Within rev-vdW-DF2//r²SCAN+rVV10, the reaction Ru(EtCp)2 → C14H17Ru* + H* (by C-H scission, with the H going to the surface's O; Ru(EtCp)2 = bis(ethylcyclopentadienyl)ruthenium) on Mo(110) with a (2×1) overlayer of 0.5 ML O in threefold hollow sites (1.12 nm² of surface per supercell) (remark: not checked against measurements) is found to have a reaction energy (from the separated reactants to the adsorbed products) of -0.72 eV. Bis(acetylacetonato)dicarbonylruthenium adsorbed on a full inhibitor layer of aniline (bound by aniline → C6H6N* + ½ H2; 5.4 per nm²) on bare Cu(111) surface (1.48 nm² of surface per supercell) was studied in rev-vdW-DF2//r²SCAN+rVV10 (remark: not checked against measurements), where its molecular adsorption energy (negative if bound) equals -0.46 eV. Within rev-vdW-DF2//r²SCAN+rVV10, the reaction [C8H17O3P]H* + MoO2Cl2 → [C8H17O3P]MoO2Cl* + HCl at a full inhibitor layer of octylphosphonic acid (bound by OctPO3H2 → OctPO3H2*; 4.5 per nm²), less one molecule per cell, on a-Al₂O₃ slab with 7.2 surface OH per nm² (1.11 nm² of surface per supercell) (remark: not checked against measurements; from a constrained structure, not a true saddle; one patch of a glass that a learned potential made; the products lie above the transition state; the reference layer relaxed to a lower form; the slab has a lower form) is found to have a transition-state energy (relative to the separated reactants) of -0.11 eV. The reaction SiH(NMe2)3 → SiH(NMe2)2* + NMe2* (SiH(NMe2)3 = tris(dimethylamino)silane) at a full inhibitor layer of butanethiol (bound by BuSH → C4H9S* + ½ H2; 6.1 per nm²), less one molecule per cell, on bare W(110) (1.48 nm² cell) was studied in optB88-vdW//r²SCAN+rVV10 (remark: not checked against measurements; from a constrained structure, not a true saddle; the inhibitors move aside, over an unknown barrier; the reference layer relaxed to a lower form), where its transition-state energy (relative to the separated reactants) equals 4.26 eV, its activation barrier (from the adsorbed state) equals 5.02 eV and its shift of the transition-state energy by the inhibitor (inhibited less uninhibited surface, each at its best site) equals 5.88 eV. Within transition-state theory on rev-vdW-DF2//r²SCAN+rVV10, the reaction Ru(EtCp)2 → Ru(EtCp)* + EtCp* (Ru(EtCp)2 = bis(ethylcyclopentadienyl)ruthenium) at a full inhibitor layer of aniline (bound by aniline → C6H6N* + ½ H2; 3.3 per nm²) on bare Ru(101̄0) surface (supercell area 0.92 nm², p_gas = 10 Pa) (remark: not checked against measurements; crowded by its periodic images; from a constrained structure, not a true saddle; its electronic state is in doubt; r2SCAN+rVV10's magnetism here may be an artefact; the inhibitors move aside, over an unknown barrier; with estimated vibrations) is found to have a log10 of the rate constant of the reaction from the adsorbed state in s⁻¹ (250 °C) of -39.1. The reaction MoO2Cl2 → MoO2Cl* + Cl* on amino-functionalized HfO₂(001) (monoclinic phase, μ-NH₂ coverage 3.8/nm², μ-OH coverage 3.8/nm²) (1.06 nm² of surface per supercell) was studied in HSE06-D3(BJ)//r²SCAN+rVV10 (remark: not checked against measurements; the slab has a lower form), where its reaction energy (from the separated reactants to the adsorbed products) equals -1.70 eV. Within transition-state theory on optB88-vdW//r²SCAN+rVV10, the reaction [C4H9S]* + NiCp2 → C5H5* + [C4H9S]Ni(C5H5) (NiCp2 = bis(cyclopentadienyl)nickel) at a full inhibitor layer of butanethiol (bound by BuSH → C4H9S* + ½ H2; 5.6 per nm²) on clean TiN(100) surface (supercell area 1.78 nm², p_gas = 10 Pa) (remark: not checked against measurements; from a constrained structure, not a true saddle; the reference layer relaxed to a lower form; with estimated vibrations) is found to have a Arrhenius activation energy of the reaction from the adsorbed state (250 °C) of 5.40 eV, a log10 of the rate constant of the reaction from the adsorbed state in s⁻¹ (250 °C) of -39.1 and a log10 of the reaction probability per collision (250 °C) of -51.7. Within transition-state theory on optB88-vdW//r²SCAN+rVV10, the reaction C4H10O3P* + H2 → BuPO3H2 + H* at a full inhibitor layer of butylphosphonic acid (bound by BuPO3H2 → PC4H10O3* + H*; 3.8 per nm²) on clean TiSi₂(001) with the C54 structure (supercell area 1.57 nm², p_gas = 10 Pa) (remark: r2SCAN+rVV10 missed its lab check on layers' densities and losses; a higher saddle may lie on the way; may be too slow, as its settled product isn't used; the slab has a lower form) is found to have a Arrhenius activation energy of the reaction from the adsorbed state (250 °C) of 0.81 eV, a log10 of the rate constant of the reaction from the adsorbed state in s⁻¹ (250 °C) of 4.1, a log10 of the reverse rate constant in s⁻¹ (250 °C) of 12.4 and a log10 of the reaction probability per collision (250 °C) of -33.0. Within optB88-vdW//r²SCAN+rVV10, the reaction O-H* + Hf(OtBu)4 → O-Hf(OtBu)3* + tBuOH (Hf(OtBu)4 = tetrakis(tert-butoxo)hafnium) on amorphous Si₂N₂O substrate exposing 1.7 NH₂, 3.4 OH and 3.4 NH sites per square nanometer (1.18 nm² of surface per supercell) (remark: r2SCAN+rVV10 missed its lab check on barriers; crowded by its periodic images; its edge-sharing tetrahedra may be unusually reactive; one patch of a glass that a learned potential made; the slab has a lower form) is found to have a transition-state energy (relative to the separated reactants) of -1.28 eV. Within r²SCAN+rVV10, methoxo(methyl)bis(methylcyclopentadienyl)hafnium adsorbed on amorphous Si₃N₄ with F and NH surface densities of 4.3 and 4.3 nm⁻², respectively (1.16 nm² of surface per supercell) (remark: one patch of a glass that a learned potential made; the slab has a lower form) is found to have a shortest distance from the molecule's O to the surface's H of 1.99 Å and a net Bader charge of the adsorbed molecule of 0.04 e. Within transition-state theory on rev-vdW-DF2//r²SCAN+rVV10 (no better than guessing on published processes), the initial uptake of Mo(CO)6 with no inhibitor on Si(100)-(2×1), with one NH2 and one H on each dimer, and every NH2 on the same side of the row versus amorphous SiO2 with 4.1 OH per nm² (precursor at 10 Pa) (remark: this method missed its lab check on sticking probabilities; first steps on ideal surfaces, not a film's selectivity; one patch of a glass that a learned potential made; the slab has a lower form; this approach missed its lab check on selectivity) is found to have a log10 of the uptake rate on nitrided Si over that on SiO2 (150 °C) of -4.2, a log10 of the uptake rate on nitrided Si over that on SiO2 (250 °C) of -3.3 and a log10 of the uptake rate on nitrided Si over that on SiO2 (350 °C) of -2.7. Within optB88-vdW//r²SCAN+rVV10, the reaction Hf(NMe2)4 → Hf(NMe2)3* + NMe2* (Hf(NMe2)4 = tetrakis(dimethylamido)hafnium) on bare β-Mo2N(001) (1.44 nm² of surface per supercell) (remark: r2SCAN+rVV10 missed its lab check on barriers; its electronic state is in doubt; r2SCAN+rVV10's magnetism here may be an artefact; the saddle may be that of another motion; the slab has a lower form) is found to have an activation barrier (from the adsorbed state) of 0.73 eV and a transition-state energy (relative to the separated reactants) of -2.89 eV.